DFT results

Q: What does r²SCAN give for a Ga atom (bonded to 5 O at 1.88 to 2.00 Å) (the higher in coupling of 2 such) in amorphous oxide of In and Ga in the atomic ratio 1:5 (defect-free quenched configuration #4) (remark: such values missed their lab check; a learned potential made the glass)?
A: The ⁷¹Ga quadrupolar coupling constant C_Q is 8.5 MHz and the electric field gradient asymmetry parameter is 0.49.

Task: estimate the HSE06 on r²SCAN geometries result for a Ga atom (bonded to 4 O; 1.63 Å from the defect) at an O vacancy (charge +2; the missing O was bonded to 3 Ga; nearest metals Ga at 1.6 Å, Ga at 2.5 Å, Ga at 2.7 Å, Ga at 3.2 Å and Ga at 3.3 Å) in am-Ga2O3 (remark: such values missed their lab check; a learned potential made the glass).
Answer: ⁷¹Ga quadrupolar coupling constant C_Q 22.5 MHz

Task: estimate the LAK on r²SCAN geometries result for a Ga atom (neighbours O at 1.81, 1.82 and 1.89 Å; H at 1.65 Å; nearest metal In at 3.30 Å; 1.65 Å from the defect) at an O vacancy holding two H (charge 0; as two H on metals; the missing O was bonded to 2 In and 1 Ga; nearest metals Ga at 1.9 Å, In at 2.0 Å, In at 2.1 Å, In at 3.4 Å and In at 3.8 Å) in amorphous In-Ga oxide (In:Ga = 2:1) (remark: such values missed their lab check; a learned potential made the glass; the structure isn't a minimum in HSE06; includes a lasting rearrangement of the glass).
Answer: ⁷¹Ga quadrupolar coupling constant C_Q 14.1 MHz and electric field gradient asymmetry parameter 0.65

Task: estimate the r²SCAN result for a Ga atom (bonded to 5 O at 1.88 to 2.02 Å) (the higher in coupling of 2 such) in amorphous oxide of Ga and Zn in the atomic ratio 5:1 (defect-free quenched configuration #8) (remark: such values missed their lab check; a learned potential made the glass).
Answer: ⁷¹Ga quadrupolar coupling constant C_Q 27.5 MHz and electric field gradient asymmetry parameter 0.66